Formula, Space group, Case, Functional, Remark, Result
hexagonal Ta4SrO11, "P6322, #182", "phosphorus-on-oxygen substitution (site 2 of 3), on 1 of 22 sublattice sites", TASK, -, net spin moment of the cell 1.011 μB; largest spin moment on one atom 0.414 μB
(11-20)-oriented trigonal MnBaP2Se8 surface, "P-3, #147", 9.1 Å thick layer, HSE06 hybrid DFT, -, largest spin moment on one atom 4.055 μB
tetragonal Sn2Ru, "I4/mcm, #140", "bismuth-on-ruthenium substitution, on 1 of 8 sublattice sites", LAK, -, density of states within about 0.4 eV of the Fermi level 0.465 states/eV per atom
L12 Ni3Ge, Pm-3m, "Mo substituting for Ge, 25% Mo", r2SCAN meta-GGA, -, lattice constant a 3.549 Å; mean distance from the doped site to its 12 nearest neighbours 2.503 Å; change in volume per atom 1.437 %
(100)-oriented tetragonal InLaOSe2 surface, "P4/nmm, #129", 6.1 Å thick layer, DFT-LDA, -, ionization potential 4.44 eV
monoclinic Ba2CN2Br2, "C2/m, #12", "selenium-on-bromine substitution, on 1 of 8 sublattice sites", HSE06 hybrid DFT, -, calculated widest gap near the Fermi level 3.456 eV; calculated gap between filled and empty levels 1.322 eV; net spin moment of the cell 1 μB; largest spin moment on one atom 0.795 μB
trigonal CV2, "P-3m1, #164", "antimony-on-vanadium substitution, on 1 of 18 sublattice sites", DFT-LDA, doubtful: it includes the strain energy of another functional's geometry, substitution energy 3.44 eV
A15 IrCr3, -, "titanium-on-iridium substitution, on 1 of 8 sublattice sites", DFT (PBEsol), -, substitution energy 0.34 eV
(10-10)-oriented hexagonal Al3Ga2PdMg3 surface, "P-62m, #189", 17.8 Å thick layer, r2SCAN meta-GGA, -, calculated band gap 0.00 eV
PtSn2HfSe8, -, "gallium-on-tin substitution (site 2 of 2) in a sheet, on 1 of 6 sublattice sites", r2SCAN+D3(BJ)-ATM, -, work function 6.01 eV
orthorhombic Al6TaTi5, "Cmmm, #65", -, r2SCAN+D3(BJ)-ATM, -, density of states within about 0.4 eV of the Fermi level 0.702 states/eV per atom
tetragonal NbKO3, "P4mm, #99", "cesium-on-potassium substitution, on 1 of 8 sublattice sites", HSE06 hybrid DFT, -, calculated widest gap near the Fermi level 2.890 eV; calculated gap between filled and empty levels 2.890 eV
(11-20)-oriented rhombohedral SnInBr3 surface, "R3c, #161", 11.9 Å thick layer, DFT (PBEsol), "doubtful: the cells may differ in a second way, such as a distortion that only some of them made, so their differences needn't come from the stated change", electron affinity 3.64 eV
monoclinic ZrAg2Sr2S5, "C2/m, #12", -, HSE06 hybrid DFT, -, calculated band gap 1.19 eV
orthorhombic Zn3Hg2Se5, "Imm2, #44", -, Stillinger-Weber (force field), -, shear modulus (Hill average) 23.32 GPa; Young's modulus (Hill average) 61.88 GPa; Poisson's ratio (Hill average) 0.327; longitudinal speed of sound in a polycrystal 3.691 km/s; transverse speed of sound in a polycrystal 1.873 km/s; elastic Debye temperature 214.4 K
(010)-oriented monoclinic La6GeSe5 surface, "C2/m, #12", 19.3 Å thick layer, HISS, -, density of states within about 0.2 eV of the Fermi level 0.405 states/eV per atom
tetragonal SnIn2Au4Sb, "I4/mmm, #139", -, HISS, -, calculated band gap 0.00 eV
rhombohedral Al4Ni2IrRu, "R-3m, #166", -, r2SCAN+rVV10, doubtful: it includes the strain energy of another functional's geometry, formation energy -0.76 eV per atom
(100)-oriented tetragonal K2CsAsO4 surface, "I-42m, #121", 6.4 Å thick layer, r2SCAN meta-GGA, -, surface energy 0.32 J/m²
(001)-oriented monoclinic Mo2Ta5 surface, "C2/m, #12", 21.5 Å thick layer, r2SCAN+SOC, doubtful: it includes the strain energy of another functional's geometry, surface energy 3.14 J/m²
AuYbSb, -, "slab cut parallel to the (10-10) plane, around 8 angstroms thick, outermost gold swapped out for palladium", DFT (PBEsol), "doubtful: the average over energy may be far from the value at the Fermi level itself, and can even change the other way", density of states within about 0.2 eV of the Fermi level 4.661 states/eV per atom
tetragonal Sn7GeO8, "P4mm, #99", "lead-on-tin substitution (site 3 of 5), on 1 of 14 sublattice sites", r2SCAN+rVV10, -, lattice constant a 5.345 Å; lattice constant c 9.503 Å; mean distance from the doped site to its 4 nearest neighbours 2.357 Å; change in volume per atom 1.281 %
hexagonal AgPdLa2Ge2, "P-6m2, #187", "gold-on-silver substitution, 11.1% Au doping", r2SCAN+SOC, -, density of states within about 0.4 eV of the Fermi level 0.616 states/eV per atom
PdPtTe3S, -, "copper-on-platinum substitution in a sheet, on 1 of 4 sublattice sites", SCAN+rVV10, doubtful: the cell isn't fully relaxed, density of states within about 0.4 eV of the Fermi level 0.385 states/eV per atom